nine-layer rhombohedral barium ruthenate, calcium substituting for barium (site 2 of 2), substituted fraction x = 1/6
functional: r2SCAN meta-GGA
remark: doubtful: the result may have an error that comes from the set-up or the analysis
mean dopant–neighbour distance over the 12 closest atoms: 2.853 Å

hcp iron, substitutional molybdenum, substituted fraction x = 1/36
functional: r2SCAN meta-GGA
remark: doubtful: the cells may be in different spin or electronic states, so their differences needn't come from the stated change
mean dopant–neighbour distance over the 12 closest atoms: 2.630 Å

L12 NbRh$_3$, silicon substituting for rhodium, 16.7% Si doping
functional: DFT (PBEsol)
mean dopant–neighbour distance over the 12 closest atoms: 2.719 Å
relative change in volume per atom: -0.084 %

tetragonal AgCu$_3$Zn$_4$ (space group No. 123), gallium substituting for copper (site 3 of 3), substituted fraction x = 1/12
functional: r2SCAN meta-GGA
mean dopant–neighbour distance over the 12 closest atoms: 2.650 Å
relative change in volume per atom: 1.116 %

La3Cu (space group P4/mmm), Y substituting for La (12-fold site), 1 in 24
functional: DFT (PBEsol)
remark: doubtful: the pseudopotential, basis or grid may have caused an error
mean dopant–neighbour distance over the 12 closest atoms: 3.635 Å
relative change in volume per atom: 0.365 %

Cr3Si-type triniobium aluminide, gallium substituting for aluminum, 12.5% Ga doping
functional: r2SCAN meta-GGA
remark: doubtful: the cells may differ in a second way, such as a distortion that only some of them made, so their differences needn't come from the stated change
mean dopant–neighbour distance over the 12 closest atoms: 2.900 Å

AuAg15In4 (space group P4/mmm), Si substituting for In (site 2 of 2), 1 in 8
functional: r2SCAN meta-GGA
remark: doubtful: the cell, or its vacuum, may be too small for this result
mean dopant–neighbour distance over the 12 closest atoms: 2.889 Å

B11 TiAg (space group No. 129), nickel substituting for silver, 25% Ni doping
functional: r2SCAN meta-GGA
mean dopant–neighbour distance over the 12 closest atoms: 2.853 Å
relative change in volume per atom: -6.455 %

hcp magnesium (space group No. 194), substitutional lead, substituted fraction x = 1/36
functional: r2SCAN meta-GGA
mean dopant–neighbour distance over the 12 closest atoms: 3.204 Å
relative change in volume per atom: 0.694 %

Ag4Cu (space group P4/mmm), Mg substituting for Ag (site 5 of 5), 12.5% Mg
functional: r2SCAN meta-GGA
mean dopant–neighbour distance over the 12 closest atoms: 2.837 Å
relative change in volume per atom: 0.897 %

alpha-LiBi, antimony substituting for bismuth, substituted fraction x = 1/16
functional: r2SCAN meta-GGA
mean dopant–neighbour distance over the 12 closest atoms: 3.170 Å
relative change in volume per atom: -0.412 %

body-centered tetragonal indium, substitutional nickel, substituted fraction x = 1/32
functional: DFT (PBEsol)
remark: doubtful: a label or description may not fit the structure that was computed
mean dopant–neighbour distance over the 12 closest atoms: 3.263 Å